First-principles data

crystal  space group  system  theory  lowest optical phonon frequency at Γ (imaginary shown as negative) [cm^-1]
calcium fluoride  No. 225  +2.25% shear strain between [110] and [001]  LDA  271.9
ZnTeO₄  No. 13  +3.6% biaxial strain in the (010) plane, other dimensions held  r²SCAN  90.73
Y₆N₃S₂O  No. 12  on the lattice of Sc6N3S2O  GGA-PBEsol  171.7
Sc2GaAl2N5  R-3m  -  r²SCAN  109.6